DFT (r2SCAN) gives LiCmSe2 (I4_1/amd) an electron eff. mass (ab plane) of 1.2 mₑ and a me* along c of 0.63 mₑ. r²SCAN+U gives Zn2FeSbO6 (R3) an average spin moment ms per Fe site including the moments it induces of 5 Bohr magnetons. r²SCAN shifted to the HSE06 gap+SOC predicts that Rb4At3Br (Cmmm) has a RI (long-wavelength limit) of 1.74, an optical permittivity ε_opt of 3.04, a refractive index at 589 nm of 1.80, a Δn(λ → ∞) of 0.002, a Δn at 589 nm of 0.003 and a constringence of 16. DFT (r2SCAN) gives Sc7As2Te2 (Imm2) a number of electrons in occupied 3d states per Sc atom of 2.0, a centroid of the occupied Sc 3d PDOS (EF = 0) of -1.70 eV, a number of electrons in occupied 4s states per As atom of 1.6, a centroid of the occupied As 4s PDOS (EF = 0) of -11.73 eV, a number of electrons in occupied 4p states per As atom of 4.0 and a centroid of the occupied As 4p PDOS (EF = 0) of -3.74 eV.